r²SCAN gives orthorhombic KNbO₃ (+1.12% shear strain between [001] and [100]) a mean distance to the nearest neighbour of 2.062 Å, a shortest distance from Nb to its first shell of neighbours of 1.874 Å and a longest distance from Nb to its first shell of neighbours of 2.186 Å.
r²SCAN gives ZrAl3-type Pd₃In (I4/mmm) (+2% uniaxial strain along [001], other dimensions held) a mean distance to the nearest neighbour of 2.818 Å, a shortest distance from In to its first shell of neighbours of 2.824 Å and a longest distance from In to its first shell of neighbours of 2.890 Å.
r2SCAN+D3(BJ) predicts that monoclinic La₂GaSbTe₆ (Cm) (on the lattice of La2InSbTe6) has a mean distance to the nearest neighbour of 2.900 Å and a mean distance from the Ga site to its 3 nearest neighbours of 2.622 Å.
HSE predicts that monoclinic Cu₂CdSiS₂Te₂ (C2) (+2% uniaxial strain along [001], other dimensions held) has a mean distance to the nearest neighbour of 2.360 Å, a shortest distance from Si to its first shell of neighbours of 2.170 Å and a longest distance from Si to its first shell of neighbours of 2.170 Å.
r²SCAN predicts that orthorhombic NbMo₄Si (Amm2) (+2% uniaxial strain along [001], other dimensions held) has a mean distance to the nearest neighbour of 2.699 Å, a shortest distance from Si to its first shell of neighbours of 2.706 Å and a longest distance from Si to its first shell of neighbours of 3.238 Å.
r²SCAN gives In5P4Sb (I-4) (on the lattice of In5As4Sb) a mean distance to the nearest neighbour of 2.654 Å and a mean distance from the P site to its 4 nearest neighbours of 2.643 Å.
r²SCAN gives rhombohedral B₇P₂As₃Sb₂ (R3m) (+3.6% biaxial strain in the (11-20) plane, other dimensions held) a mean distance to the nearest neighbour of 2.094 Å, a shortest distance from Sb to its first shell of neighbours of 2.196 Å and a longest distance from Sb to its first shell of neighbours of 2.382 Å.
r²SCAN gives orthorhombic ordered Sn₀.₁₂₅Si₀.₈₇₅ (Amm2) (+2.25% uniaxial strain along [001], other dimensions held) a mean distance to the nearest neighbour of 2.398 Å, a shortest distance from Si to its first shell of neighbours of 2.348 Å and a longest distance from Si to its first shell of neighbours of 2.553 Å.
GGA-PBEsol predicts that monoclinic ordered HgSe₀.₅S₀.₂₅Te₀.₂₅ (Pm) (on the lattice of Cd4Se2STe) has a mean distance to the nearest neighbour of 2.595 Å and a mean distance from the Hg site to its 4 nearest neighbours of 2.654 Å.
r²SCAN predicts that orthorhombic TiCo₅ (Cmmm) (on the lattice of TiIr5) (remark: doubtful) has a mean distance to the nearest neighbour of 2.646 Å and a mean distance from the Co site to its 12 nearest neighbours of 2.716 Å.
r²SCAN predicts that tetragonal BaCa₂LaIr (P4/mmm) (on the lattice of BaCa2LaNi) has a mean distance to the nearest neighbour of 3.045 Å and a mean distance from the Ir site to its 6 nearest neighbours of 2.860 Å.
r²SCAN gives tetragonal ordered Sr₀.₅Ca₁.₅Li (P4mm) (on the lattice of SrCa3Zn2) a mean distance to the nearest neighbour of 3.300 Å and a mean distance from the Li site to its 8 nearest neighbours of 3.317 Å.
r²SCAN gives IrCu3 (Pmmm) (on the lattice of IrRh3) a mean distance to the nearest neighbour of 2.677 Å and a mean distance from the Cu site to its 12 nearest neighbours of 2.696 Å.
r²SCAN gives tetragonal PdNiGe (P4/nmm) (+1% uniaxial strain along [001], other dimensions held) a mean distance to the nearest neighbour of 2.404 Å, a shortest distance from Ni to its first shell of neighbours of 2.366 Å and a longest distance from Ni to its first shell of neighbours of 2.552 Å.
r²SCAN predicts that tetragonal Zn₃Sc₂Os (P4/mmm) (on the lattice of Mg3Sc2Os) has a mean distance to the nearest neighbour of 2.852 Å and a mean distance from the Zn site to its 12 nearest neighbours of 3.146 Å.
HSE predicts that rhombohedral Mg₃Zn₄S₅Se₂ (R3m) (+2.4% shear strain between [0001] and [11-20]) has a mean distance to the nearest neighbour of 2.399 Å, a shortest distance from Mg to its first shell of neighbours of 2.427 Å and a longest distance from Mg to its first shell of neighbours of 2.570 Å.
r²SCAN predicts that tetragonal Zr₂TiPt (P4/mmm) (on the lattice of Zr2TiNi) has a mean distance to the nearest neighbour of 2.859 Å and a mean distance from the Pt site to its 8 nearest neighbours of 2.839 Å.
HSE gives BaCO3 (R3m) (+1% biaxial strain in the (0001) plane, other dimensions held) a mean distance to the nearest neighbour of 1.579 Å, a shortest distance from Ba to its first shell of neighbours of 2.743 Å and a longest distance from Ba to its first shell of neighbours of 2.903 Å.
r2SCAN+rVV10 predicts that Mo4Se7S (Cm) (on the lattice of Zr4Se7S) has a mean distance to the nearest neighbour of 2.531 Å and a mean distance from the Mo site to its 6 nearest neighbours of 2.632 Å.
r2SCAN+D3(BJ) gives trigonal TaWS₂Se₂ (P3m1) (+3% biaxial strain in the (0001) plane, other dimensions held) a mean distance to the nearest neighbour of 2.502 Å, a shortest distance from Se to its first shell of neighbours of 2.563 Å and a longest distance from Se to its first shell of neighbours of 2.600 Å.
r²SCAN gives orthorhombic Mo₄W₃Al (Pmmm) (on the lattice of Ta4W3Al) a mean distance to the nearest neighbour of 2.766 Å and a mean distance from the Mo site to its first shell of neighbours of 2.948 Å.
r²SCAN gives triclinic CaCd₂Al₂Se₆ (P1) (on the lattice of CaMg2Al2Se6) a mean distance to the nearest neighbour of 2.462 Å and a mean distance from the Cd site to its 4 nearest neighbours of 2.627 Å.
r²SCAN gives trigonal Nb₂C (P-3m1) (-3.6% uniaxial strain along [0001], other dimensions held) a mean distance to the nearest neighbour of 2.179 Å, a shortest distance from C to its first shell of neighbours of 2.179 Å and a longest distance from C to its first shell of neighbours of 2.179 Å.
r²SCAN gives tetragonal NiZn₄Cu₂ (I4/mmm) (on the lattice of NiAu4Cu2) a mean distance to the nearest neighbour of 2.647 Å and a mean distance from the Zn site to its 10 nearest neighbours of 2.711 Å.